DFT results

Crystal & Symmetry & Theory & Remark & Enthalpy of mixing ΔH$_{mix}$ from the P4/mbm end members Zr$_{2}$TiGe$_{2}$ and Nb$_{2}$TiGe$_{2}$ [meV/atom] \\
\hline
ZrNb$_{3}$Ti$_{2}$Ge$_{4}$ & Amm2, no. 38 & WC & doubtful: it includes the strain energy of another functional's geometry & -1.522 \\